Simulation summary

gas-phase proton-transfer reaction In(CH3)Cl2 + HCl → InCl3 + CH4; ωB97X-D3(BJ); In–C interatomic distance for the bond that reacts in the first reactant 2.11 Å; Mayer bond order of the first reactant's reacting indium–carbon bond 1.08; Hirshfeld partial charge on the In atom of the first reactant 0.64 e; reacting H-Cl bond distance in reactant 2 1.28 Å; BO_Mayer(H–Cl) of the reacting bond in reactant 2 0.99
transition state of the gas-phase protolysis InCp + CH3OH → In(CH3O) + CpH, on the singlet potential energy surface; ωB97X-D3(BJ); breaking In–C bond length 2.84 Å; Mayer bond order of the scissile indium–carbon bond 0.51; breaking H–O bond length 1.33 Å; Mayer bond order of the scissile hydrogen–oxygen bond 0.32; r(In–O) for the bond being formed 2.16 Å; Mayer bond order (MBO) of the In–O bond being formed 0.50